Simulation summary

Task: estimate the DFT-LDA result for 6H-ZnS in P63mc (started as P63mc (form 2)) (remark: doubtful: it includes the strain energy of another functional's geometry).
Answer: energy relative to the P63mc (form 1) phase -0.16 meV atom⁻¹